First-principles data

With HSE, we obtain for Ag₃CaGe (#99) (on the lattice of CaPd3Ge) a N(E) within ~0.2 eV of E_F of 0.351 states/eV per atom.
Calculations on W₄ZrSc (#216) (-0.75% biaxial strain in the (111) plane) with LDA yield a N(E) within ~0.2 eV of E_F of 0.675 states/eV per atom.
With HISS, we obtain for Ga₆Zr₂Sc (#191) a N(E) within ~0.2 eV of E_F of 0.271 states/eV per atom.
Calculations on MoV (#129) with revTPSS yield a N(E) within ~0.2 eV of E_F of 0.724 states/eV per atom and a Fermi velocity averaged over the Fermi surface of 5.710 10⁵ m/s.
Calculations on NbW₂VSi₄ (#25) with LDA yield a N(E) within ~0.2 eV of E_F of 0.564 states/eV per atom.
With PBEsol+SOC, we obtain for RhRbF₆ (#166) a N(E) within ~0.2 eV of E_F of 0.815 states/eV per atom, a maximum local spin moment of 1.145 μB and a maximum absolute local orbital moment of 0.212 μB.
Calculations on ScPdGe (P-62m) (on the lattice of TiPdGe) with r²SCAN yield a N(E) within ~0.2 eV of E_F of 0.543 states/eV per atom.
With r²SCAN+SOC, we obtain for GaPt₂Hf (#194) a N(E) within ~0.2 eV of E_F of 0.373 states/eV per atom.
With HSE, we obtain for Si₅CGe₄ (#119) (at 12 GPa) a N(E) within ~0.2 eV of E_F of 0.021 states/eV per atom.
Calculations on ZrScN (#187) (+1.5% biaxial strain in the (11-20) plane) with HSE yield a N(E) within ~0.2 eV of E_F of 0.231 states/eV per atom, an energy relative to the unstrained structure of 6.086 meV per atom and an average in-plane stress (tensile positive) of 4.038 GPa.
With r²SCAN+SOC, we obtain for Mn₂Ge (#194) (+1% biaxial strain in the (0001) plane) a N(E) within ~0.2 eV of E_F of 0.557 states/eV per atom, a maximum local spin moment of 3.452 μB and a maximum absolute local orbital moment of 0.014 μB.
With OFR2, we obtain for In₂B₂P₃As (#115) a N(E) within ~0.2 eV of E_F of 0.110 states/eV per atom.
Calculations on 2H-TaSe2 (P63/mmc) (+1.12% shear strain between [1-100] and [0001]) with r²SCAN+D3(BJ) yield a N(E) within ~0.2 eV of E_F of 0.782 states/eV per atom, an energy relative to the unstrained structure of 0.080 meV per atom and a τ_shear of 0.102 GPa.
Calculations on L12 MnPt3 (Pm-3m) (-1.6% biaxial strain in the (110) plane) with r²SCAN yield a N(E) within ~0.2 eV of E_F of 0.681 states/eV per atom, a Fermi velocity averaged over the Fermi surface of 4.829 10⁵ m/s, a degree of spin polarisation around E_F of 20.69 %, a maximum local spin moment of 4.101 μB, an energy relative to the unstrained structure of 9.479 meV per atom and an average in-plane stress (tensile positive) of -6.369 GPa. In experiments on unstrained MnPt3 (Cu3Au type, Pm-3m), the ordered moment is 3.6 μB (for Mn, 77 K, atomically ordered).
With r²SCAN, we obtain for AuMnSc₂C (#123) (at 2 GPa) (remark: not the ground state) a N(E) within ~0.2 eV of E_F of 0.408 states/eV per atom, a degree of spin polarisation around E_F of 18.43 % and a maximum local spin moment of 3.224 μB.
With vdW-DF-cx, we obtain for AlPd₂Y (#194) (+1.12% shear strain between [11-20] and [1-100]) a N(E) within ~0.2 eV of E_F of 0.548 states/eV per atom, an energy relative to the unstrained structure of 0.273 meV per atom and a τ_shear of 0.424 GPa.
With LDA, we obtain for AlW₂C (#194) a N(E) within ~0.2 eV of E_F of 0.593 states/eV per atom.
With r²SCAN, we obtain for Ga₂AgLu₃ (#123) a N(E) within ~0.2 eV of E_F of 0.574 states/eV per atom.
With HSE, we obtain for MoW₂Si (#40) (on the lattice of V2MoSi) a N(E) within ~0.2 eV of E_F of 0.276 states/eV per atom.
Calculations on SnTaBa₂O₆ (#123) with r²SCAN yield a N(E) within ~0.2 eV of E_F of 0.099 states/eV per atom.
Calculations on CaCo3B2 (P6/mmm) with r²SCAN yield a N(E) within ~0.2 eV of E_F of 0.280 states/eV per atom, a direction-averaged ω_p of 3.343 eV, a basal-plane Drude plasma energy ħω_p of 3.059 eV, an ω_p ∥ c of 3.849 eV, a (ρλ)_avg over directions of 19.62 10⁻¹⁶ Ω m² and an ab-plane ρ × λ of 22.91 10⁻¹⁶ Ω m².
Calculations on PdF₃ (#167) with HSE yield a N(E) within ~0.2 eV of E_F of 0.352 states/eV per atom.
Calculations on PdSrSb (#187) with LAK yield a N(E) within ~0.2 eV of E_F of 0.506 states/eV per atom and a Fermi velocity averaged over the Fermi surface of 6.045 10⁵ m/s.
With HSE, we obtain for Hf2Au3Cu (P4mm) a N(E) within ~0.2 eV of E_F of 0.330 states/eV per atom.